Computed values

Crystal, Symmetry, System, Method, Remark, Result
Ge, -, "substitutional osmium, lowest-energy structure taken separately for each charge", DFT-HSE06, -, "relaxation volume ΔV_rel of the 0 charge state -3.7 Å³; rate of change of formation energy with (001) in-plane biaxial tensile strain at charge 0 22 meV/%; dE_f/dε (uniaxial stress ∥ [110], tensile ε > 0, q = 0) 11 meV/%"
cubic AsB, No. 216, "hydrogen–beryllium defect pair (H_{i}–Be_{B}), lowest-energy structure taken separately for each charge", DD-r²SCAN, the pair may not be bound; not checked against measurements, "defect relaxation volume in charge state -2 at EF = E_VBM 12.1 Å³; charge-state -2 relaxation volume, Fermi level pinned to the conduction band edge 14.2 Å³; minimum dE_f/dε over defect orientations for biaxial tensile strain in the (001) plane, q = -2, EF at the VBM -172 meV/%; (dE_f/dε_∥)_max over orientations, (001) biaxial strain, tension positive, q = -2, EF = E_VBM -162 meV/%; strain derivative of the defect formation energy for uniaxial stress along [110] (tensile strain positive), charge state -2, EF at the VBM, minimum over defect orientations -114 meV/%; max. dE_f/dε over orientations (uniaxial stress ∥ [110], tensile ε > 0, q = -2, EF = E_VBM) -55 meV/%"
MgO, -, "titanium–fluorine defect pair (Ti_{Mg}–F_{O}), lowest-energy structure taken separately for each charge", DD-r²SCAN, a doubtful electronic state; not checked against measurements, relaxation volume ΔV_rel of the 0 charge state 7.1 Å³
NV2, No. 162, "interstitial fluorine (F_{i}) diffusion, highest-energy TS for 3D migration, F coordination: 5 V + 3 N", DFT-r2SCAN, "rough, from a coarse k-mesh", trace of the relaxation volume tensor 11.1 Å³
alpha-quartz O2Si, -, "tin–fluorine defect pair (Sn_{Si}–F_{O}), lowest-energy structure taken separately for each charge", DFT-r2SCAN, not checked against measurements, relaxation volume ΔV_rel of the 0 charge state 29.7 Å³
V2AlC, P63/mmc, "B trapped at a vacancy of C, B next to 6 V", DFT-r2SCAN, "rough, from a coarse k-mesh", trace of the relaxation volume tensor 1.5 Å³
zinc-blende InP, F-43m, "C on P's site next to P on In's site, in its lowest form at each charge", DD-r²SCAN, -, "defect relaxation volume in charge state +1 at EF = E_VBM -41.2 Å³; charge-state +1 relaxation volume, Fermi level pinned to the conduction band edge -27.2 Å³; linear strain dependence of the formation energy under in-plane biaxial tension on (001), defect charge +1, Fermi level pinned at the valence band edge 166 meV/%; strain derivative of the defect formation energy for uniaxial stress along [110] (tensile strain positive), charge state +1, EF at the VBM, minimum over defect orientations 73 meV/%; max. dE_f/dε over orientations (uniaxial stress ∥ [110], tensile ε > 0, q = +1, EF = E_VBM) 92 meV/%"
sapphire (Al2O3), -, "nitrogen–gallium defect pair (N_{O}–Ga_{Al}), lowest-energy structure taken separately for each charge", DFT-HSE06, not checked against measurements, relaxation volume ΔV_rel of the 0 charge state 5.2 Å³
4H-CSi, -, "sulfur–nitrogen defect pair (S_{C}–N_{C}), lowest-energy structure taken separately for each charge", DFT-r2SCAN, not checked against measurements, "relaxation volume ΔV_rel of the 0 charge state 9.8 Å³; rate of change of formation energy with (001) in-plane biaxial tensile strain at charge 0 -311 meV/%; minimum ∂E_form/∂ε over orientations, uniaxial tension along [100] with lateral relaxation, charge state 0 -149 meV/%; maximum ∂E_form/∂ε over orientations, uniaxial tension along [100] with lateral relaxation, charge state 0 -77 meV/%"
GaSb, -, "gallium–gallium defect pair (Ga_{Sb}–Ga_{Sb}), lowest-energy structure taken separately for each charge", DD-r²SCAN, the pair may not be bound; not checked against measurements, "defect relaxation volume in charge state -3 at EF = E_VBM -15.7 Å³; charge-state -3 relaxation volume, Fermi level pinned to the conduction band edge -85.5 Å³; minimum dE_f/dε over defect orientations for biaxial tensile strain in the (001) plane, q = -3, EF at the VBM 45 meV/%; (dE_f/dε_∥)_max over orientations, (001) biaxial strain, tension positive, q = -3, EF = E_VBM 95 meV/%; strain derivative of the defect formation energy for uniaxial stress along [110] (tensile strain positive), charge state -3, EF at the VBM, minimum over defect orientations 13 meV/%; max. dE_f/dε over orientations (uniaxial stress ∥ [110], tensile ε > 0, q = -3, EF = E_VBM) 80 meV/%"
cubic O3Sc2, No. 206, "fluorine–fluorine defect pair (F_{O}–F_{O}), lowest-energy structure taken separately for each charge", DFT-r2SCAN, not checked against measurements, "defect relaxation volume in charge state -1 at EF = E_VBM 7.5 Å³; charge-state -1 relaxation volume, Fermi level pinned to the conduction band edge 6.1 Å³"
hexagonal La2O3, -, "zirconium–fluorine defect pair (Zr_{La}–F_{O}), lowest-energy structure taken separately for each charge", DD-r²SCAN, not checked against measurements, "defect relaxation volume in charge state +2 at EF = E_VBM -3.1 Å³; charge-state +2 relaxation volume, Fermi level pinned to the conduction band edge -2.2 Å³; linear strain dependence of the formation energy under in-plane biaxial tension on (001), defect charge +2, Fermi level pinned at the valence band edge 107 meV/%; strain derivative of the defect formation energy for uniaxial stress along [100] (tensile strain positive), charge state +2, EF at the VBM, minimum over defect orientations -15 meV/%; max. dE_f/dε over orientations (uniaxial stress ∥ [100], tensile ε > 0, q = +2, EF = E_VBM) 41 meV/%"
Nb, No. 229, "F–vacancy complex, F coordinated by 5 Nb", DFT-r2SCAN, "rough, from a coarse k-mesh", trace of the relaxation volume tensor -3.4 Å³
BN, F-43m, "Mg on B's site next to interstitial H, in its lowest form at each charge", DFT-r2SCAN, not checked against measurements, "relaxation volume ΔV_rel of the 0 charge state 12.4 Å³; rate of change of formation energy with (001) in-plane biaxial tensile strain at charge 0 -476 meV/%; minimum ∂E_form/∂ε over orientations, uniaxial tension along [110] with lateral relaxation, charge state 0 -259 meV/%; maximum ∂E_form/∂ε over orientations, uniaxial tension along [110] with lateral relaxation, charge state 0 -219 meV/%"
GaN, -, "beryllium–iron defect pair (Be_{i}–Fe_{Ga}), lowest-energy structure taken separately for each charge", DFT-r2SCAN, not checked against measurements, "defect relaxation volume in charge state +2 at EF = E_VBM 8.3 Å³; charge-state +2 relaxation volume, Fermi level pinned to the conduction band edge 19.8 Å³; linear strain dependence of the formation energy under in-plane biaxial tension on (001), defect charge +2, Fermi level pinned at the valence band edge -167 meV/%; strain derivative of the defect formation energy for uniaxial stress along [100] (tensile strain positive), charge state +2, EF at the VBM, minimum over defect orientations -61 meV/%; max. dE_f/dε over orientations (uniaxial stress ∥ [100], tensile ε > 0, q = +2, EF = E_VBM) -47 meV/%"
AlN2Ti, No. 141, "interstitial helium (He_{i}) diffusion, highest-lying saddle configuration for diffusion in 3D, helium neighboured by 1 Al and 1 N, host aluminum dislodged from lattice sites", DFT-r2SCAN, "rough, from a coarse k-mesh", trace of the relaxation volume tensor 8.1 Å³
CuAu-I ordered As2GaIn, -, "vacancy–tin defect pair (V_{In}–Sn_{In}), chemically ordered alloy, most stable configuration at every charge state", DFT-HSE06, not checked against measurements, "defect relaxation volume in charge state -1 at EF = E_VBM -26.9 Å³; charge-state -1 relaxation volume, Fermi level pinned to the conduction band edge -43.6 Å³; linear strain dependence of the formation energy under in-plane biaxial tension on (001), defect charge -1, Fermi level pinned at the valence band edge 204 meV/%; formation energy change per unit tensile strain under uniaxial stress along [100] (tetragonal axes), lowest value over orientations, q = -1, EF at the valence band maximum 58 meV/%; formation energy change per unit tensile strain under uniaxial stress along [100] (tetragonal axes), highest value over orientations, q = -1, EF at the valence band maximum 142 meV/%"
Si, -, "nitrogen–selenium defect pair (N_{i}–Se_{Si}), lowest-energy structure taken separately for each charge", DD-r²SCAN, -, "defect relaxation volume in charge state +1 at EF = E_VBM 15.0 Å³; charge-state +1 relaxation volume, Fermi level pinned to the conduction band edge 12.3 Å³; minimum dE_f/dε over defect orientations for biaxial tensile strain in the (001) plane, q = +1, EF at the VBM -154 meV/%; (dE_f/dε_∥)_max over orientations, (001) biaxial strain, tension positive, q = +1, EF = E_VBM -45 meV/%; strain derivative of the defect formation energy for uniaxial stress along [110] (tensile strain positive), charge state +1, EF at the VBM, minimum over defect orientations -138 meV/%; max. dE_f/dε over orientations (uniaxial stress ∥ [110], tensile ε > 0, q = +1, EF = E_VBM) 9 meV/%"
rutile SnO2, P42/mnm, "Al on Sn's site next to Ta on Sn's site, in its lowest form at each charge", HSEsol, not checked against measurements, "defect relaxation volume in charge state +1 at EF = E_VBM -8.6 Å³; charge-state +1 relaxation volume, Fermi level pinned to the conduction band edge -0.1 Å³"
rutile GeO2, -, "gallium–aluminum defect pair (Ga_{Ge}–Al_{Ge}), lowest-energy structure taken separately for each charge", HSEsol, not checked against measurements, relaxation volume ΔV_rel of the 0 charge state 3.8 Å³
Hf2Si, No. 140, C on Si's site near Si on Hf's site, DFT-r2SCAN, -, Ω_rel (supercell size: 192 sites) -14.6 Å³; nearest defect atom–Si distance 2.09 angstrom
zinc-blende GaAs, F-43m, "Mg on Ga's site next to N on As's site, in its lowest form at each charge", DFT-r2SCAN, -, "defect relaxation volume in charge state -1 at EF = E_VBM -23.7 Å³; charge-state -1 relaxation volume, Fermi level pinned to the conduction band edge -41.4 Å³; linear strain dependence of the formation energy under in-plane biaxial tension on (001), defect charge -1, Fermi level pinned at the valence band edge 123 meV/%; strain derivative of the defect formation energy for uniaxial stress along [110] (tensile strain positive), charge state -1, EF at the VBM, minimum over defect orientations 51 meV/%; max. dE_f/dε over orientations (uniaxial stress ∥ [110], tensile ε > 0, q = -1, EF = E_VBM) 70 meV/%"
Mo3Al, Pm-3n, "interstitial C, most stable site, C next to 4 Mo and 2 Al", DFT-r2SCAN, "rough, from a coarse k-mesh", trace of the relaxation volume tensor 9.7 Å³
WN, Pm-3m, "interstitial O, most stable site, O takes a site of N and pushes that atom out, O next to 4 W, host N displaced off the lattice sites", DFT-r2SCAN, "rough, from a coarse k-mesh", trace of the relaxation volume tensor 4.1 Å³